Computed values

Task: estimate the HSE06 result for monoclinic ZrO2 (P21/c) alloyed with Y and Ta at 3.12% and 3.12% of the metal sites, respectively (cell and ions relaxed to zero stress, single Zr30YTaO64 SQS cell) (remark: not checked against measurements).
Answer: short lattice constant of the pseudocubic cell 5.154 Å, intermediate pseudo-cubic cell parameter 5.199 Å and longest pseudocubic lattice constant 5.328 Å

Task: estimate the HSE06-D3(BJ)//r2SCAN+rVV10 result for the reaction N-H* + HfCl4 → N-HfCl3* + HCl at a full inhibitor layer of methanesulfonic acid (bound by MeSO3H + NH2* → CH3SO3* + NH3; 3.4 per nm²), less one molecule per cell, on amorphous Si3N4 with 4.3 NH2 and 4.3 NH per nm² (1.16 nm² cell) (remark: not checked against measurements; an unconfirmed saddle; its edge-sharing tetrahedra may be unusually reactive; one patch of a glass that a learned potential made; the slab has a lower form).
Answer: energy of the transition state with respect to the separated reactants -0.09 eV, activation barrier relative to the adsorbed state 1.24 eV and ETS(inhibited) − ETS(uninhibited), each at its best site 1.40 eV

Task: estimate the a mean-field microkinetic model on RPBE//rev-vdW-DF2 (worse than guessing on published processes) result for thermal ALD of Ru on Ru(0001) from Ru3(CO)12, then O2, then NH3 (doses: 10 Pa for 2 s then 100 Pa for 10 s then 100 Pa for 10 s, with 5 s purges) (remark: this model missed its lab check; the model has no sink for the precursor's carbon, so any that stays limits growth; unlimited, CVD-like growth from an endless supply of gas).
Answer: net growth per cycle (GPC) of Ru at 100 °C 1200 atoms/nm², net growth per cycle (GPC) of Ru at 200 °C 140000 atoms/nm², net growth per cycle (GPC) of Ru at 300 °C 150000 atoms/nm² and net growth per cycle (GPC) of Ru at 400 °C 140000 atoms/nm²

Task: estimate the r2SCAN+rVV10 result for a top Al atom (originally bonded to 5 F) carrying 2 H (the surface has 2 F fewer) on (11-20) face of alpha-AlF3 (A = 1.39 nm² per surface cell).
Answer: QTAIM charge of the Al atom 2.50 e, total Bader charge of the ligands -1.49 e, outward displacement of the Al atom 0.07 Å, shortest Al–surface bond length 1.78 Å and Nb(Al–surface), remaining 3